{"formula": "TaP", "sg": "I4_1md", "xc": "GGA-PBE", "average volume per atom [Å^3/atom]": 15.9}
{"formula": "rutile HfO2 (001)", "case": "8.1 Å film", "xc": "HSE06@PBE", "theoretical Eg [eV]": 4.77, "expt.": "bulk HfO2 (amorphous): band gap = 5.7 eV (electron energy loss spectroscopy)"}
{"formula": "WMo3N4", "sg": "P-6m2", "xc": "r2SCAN meta-GGA", "cell parameter a [Å]": 2.851, "lattice parameter c [Å]": 11.46}
{"formula": "YNi2B2C", "sg": "I4/mmm", "case": "(100) surface, 5.3 Å film", "xc": "rev-vdW-DF2", "DOS within ~0.2 eV of EF [states/eV per atom]": 0.517}
{"formula": "Al3InGa4O12", "sg": "P-3m1", "xc": "GGA-PBE", "remark": "doubtful: the cell and its end members may not have kept one structure", "ΔH_mix relative to InGaO3 (P63/mmc) and AlGaO3 (P63/mmc) [meV per atom]": 25.85}
{"formula": "O3-NaRhO2", "sg": "R-3m", "case": "(11-20) surface, 6.2 Å film", "xc": "GGA-PBEsol", "surface formation energy [J m⁻²]": 1.89}
{"formula": "rock-salt MgS", "sg": "Fm-3m", "case": "neutral Cu interstitial defect (Cu_i), 32-atom cell, Mg-rich", "xc": "PET-OMAD-S (machine-learned potential)", "formation enthalpy [eV]": 1.99}
{"formula": "TaNb2C3 (10-10)", "sg": "P-3m1", "case": "11.0 Å film", "xc": "GGA-PBE", "surface formation energy [J m⁻²]": 3.15}
{"formula": "O3-NaTiO2", "case": "neutral Na on the Ti site (Na_Ti), 28-atom cell, from the pure elements", "xc": "PW91", "remark": "doubtful: it includes the strain energy of another functional's geometry", "formation enthalpy [eV]": 0.72}
{"formula": "Mo2SSe3", "sg": "P-1", "case": "neutral Mo self-interstitial (Mo_i), 24-atom cell, from the pure elements", "xc": "MACE-MPA-0 (machine-learned potential)", "remark": "doubtful: it includes the strain energy of another functional's geometry", "formation enthalpy [eV]": 3.81}
{"formula": "ZrSnS4", "sg": "Imma", "case": "neutral Sn on the S site (Sn_S) (next to 2 Sn and 1 Zr), 24-atom cell, from the pure elements", "xc": "MACE-MPA-0 (machine-learned potential)", "formation enthalpy [eV]": 0.32}
{"formula": "NaSbTe2", "sg": "R-3m", "case": "neutral Cu interstitial defect (Cu_i), 28-atom cell", "xc": "PW91", "remark": "doubtful", "total spin moment per cell [Bohr magnetons]": 0.005, "highest spin magnetic moment among all atomic sites [Bohr magnetons]": 0.000}